At the r2SCAN+rVV10 level, the (011) surface of LiAlS2 (space group Pna21) shows a specific surface energy of 0.77 J/m².
At the r2SCAN+rVV10 level, the (101) AgCuZnSnTe₄ surface (space group I4̄) shows a specific surface energy of 0.46 J/m².
At the r2SCAN meta-GGA level, the (101̄0) ZrNiIr surface (space group P6₃/mmc) (spin-restricted) shows a specific surface energy of 2.09 J/m².
At the r2SCAN+rVV10 level, the (022̄1) Sr₃MoO₆ surface (space group R3̄) shows a specific surface energy of 1.00 J/m².
According to r2SCAN+rVV10, the (210) HfB₁₂ surface (space group Fm3̄m) has a specific surface energy of 3.12 J/m².
According to r2SCAN meta-GGA, the (101̄) U₂Pt₃Al surface (space group C2/m) has a specific surface energy of 1.13 J/m².
At the r2SCAN meta-GGA level, the (010) Y₃Ni surface (space group Pnma) shows a specific surface energy of 1.07 J/m².
According to r2SCAN meta-GGA, the (010) Hf₂CuN surface (space group Cmcm) has a specific surface energy of 2.08 J/m².
At the r2SCAN meta-GGA level, the (103) Ba₂Nd₂Cu₂Ti₂O₁₁ surface (space group P4/mmm) (remark: may be polar) shows a specific surface energy of 1.18 J/m².
At the r2SCAN meta-GGA level, the (001) AgIn₂AsTe₂ surface (space group I4̄m2) shows a specific surface energy of 0.21 J/m².
At the r2SCAN meta-GGA level, the (001) Sc₇In₈TiSe₁₆ surface (space group C2/m) shows a specific surface energy of 0.10 J/m².
At the r2SCAN+rVV10 level, the (112̄0) In₇Te₁₀ surface (space group R32) shows a specific surface energy of 0.30 J/m².
At the r2SCAN meta-GGA level, the (010) surface of Ag2MgSiS4 (space group Pmn21) shows a specific surface energy of 0.24 J/m².
At the r2SCAN meta-GGA level, the (001) Cu₇Ag surface (space group Pmmm) shows a specific surface energy of 1.36 J/m².
According to r2SCAN meta-GGA, the (110) FePd₇ surface (space group Fm3̄m) has a specific surface energy of 1.77 J/m².
At the GGA-PBEsol level, the (111) Nb₄CoSi surface (space group P4/mcc) (spin-restricted) shows a specific surface energy of 2.80 J/m².
According to r2SCAN meta-GGA, the (100) surface of Cs2PdAs2 (space group Cmcm) has a specific surface energy of 0.33 J/m².
According to r2SCAN meta-GGA, the (221) NiSO₄ surface (space group Cmcm) has a specific surface energy of 0.82 J/m².
According to r2SCAN+rVV10, the (310) BaAl₂Te₄ surface (space group P4/nbm) has a specific surface energy of 0.41 J/m².
According to r2SCAN+rVV10, the (0001) surface of InGaO2 (space group R32) has a specific surface energy of 0.64 J/m².
According to r2SCAN meta-GGA, the (210) surface of Nb6RhAu (space group Pm-3) has a specific surface energy of 2.50 J/m².
At the r2SCAN meta-GGA level, the (104) ordered Ta₀.₁₂₅Nb₀.₈₇₅ surface (space group I4/mmm) shows a specific surface energy of 2.57 J/m².
According to r2SCAN meta-GGA, the (110) K₂Pb₂O₃ surface (space group I2₁3) has a specific surface energy of 0.51 J/m².
According to r2SCAN meta-GGA, the (101̄1) CsAsTeO₆ surface (space group P312) has a specific surface energy of 0.53 J/m².
At the r2SCAN meta-GGA level, the (100) CuCdVO₄ surface (space group Cmcm) shows a specific surface energy of 0.65 J/m².
According to r2SCAN meta-GGA, the (310) Ba₃MgSi₂O₈ surface (space group C2/c) has a specific surface energy of 0.90 J/m².
At the r2SCAN+rVV10 level, the (130) ThTaB₄ surface (space group Cmmm) shows a specific surface energy of 2.73 J/m².
At the r2SCAN meta-GGA level, the (0001) Mo₂N surface (space group P6₃/mmc) shows a specific surface energy of 2.55 J/m².
According to r2SCAN+rVV10, the (010) surface of La2Sc2O5 (space group Imma) has a specific surface energy of 1.29 J/m².
According to r2SCAN+rVV10, the (100) La₂GaN₃ surface (space group C2/c) has a specific surface energy of 1.44 J/m².
At the r2SCAN meta-GGA level, the (011̄) Be₈Cd₈Si₁₆As₃₁P surface (space group P1) (remark: may be polar) shows a specific surface energy of 0.91 J/m².
According to r2SCAN meta-GGA, the (111) surface of Y15Au16Sb (space group Fm-3m) has a specific surface energy of 1.05 J/m².